PBEsol on HSE06 geometries run on monoclinic hafnium oxide, S(O)–La(Hf), charge 0, spin 1/2, on the O site with 3 Hf at a mean 2.08 Å, about C1 symmetry, nucleus: Hf with 6 O at 2.04 to 2.24 Å and 1 S at 2.45 Å, 2.45 Å from the atom with the most spin (remark: this charge is never the stable one) finished: net spin on the atom (in its Voronoi cell) = 0.014 electrons
PBEsol on HSE06 geometries run on 4H-silicon carbide, complex of a substitutional vanadium impurity at the Si site and a substitutional F impurity at the C site, 4H polytype, charge +2, spin 1, on the hexagonal site of C and the quasi-cubic site of Si, about C1 symmetry, nucleus: Si with 4 C at 1.85 to 1.91 Å, 3.1 Å from the atom with the most spin, mean of 2 alike finished: net spin on the atom (in its Voronoi cell) = 0.011 electrons
r2SCAN on HSE06 geometries run on diamond cubic Si in Fd-3m, Bi on Si's site next to a vacancy of Si, charge 0, spin 1/2, about Cs symmetry, nucleus: Si with 3 Si at 2.34 to 2.35 Å, 3.85 Å from the atom with the most spin (remark: the ground state is unsure; may be spin-contaminated) finished: net spin on the atom (in its Voronoi cell) = -0.384 electrons